Calculated properties

H at the Σ5 (001) twist grain boundary in fcc Cu, interstitial, 3.13 solute atoms per nm² by PBEsol + Landauer transport (remark: the same calculation in r2SCAN missed its lab check on pure metals' clean boundaries; may not be converged) => additional specific resistance due to the solute 0.068 fΩ m²
S at the (310)[001] Σ5 STGB of bcc W, interstitial, 6.3 solute atoms per nm² by LAK + Landauer transport (remark: the same calculation in r2SCAN missed its lab check on pure metals' clean boundaries; the solute changed the boundary's structure; may not be converged) => additional specific resistance due to the solute 1.45 fΩ m², areal resistance 2.73 fΩ m², ⟨R⟩, average electron reflection probability 67.7 %, conductance per area from the Landauer formula 0.2477 ×10¹⁵ S/m²